compound	system	method	remark	log10 of the equilibrium fractional coverage by the intact molecule at 250 °C, ignoring reactions
Cu₂O(100) with 5.6 bridging OH/nm² (model of native copper oxide)	TiCl4 adsorbed, 1.43 nm² cell, gas at 10 Pa	transition-state theory on HSE06-D3(BJ)//r²SCAN+rVV10	not checked against measurements; includes a rearrangement of the surface	-1.3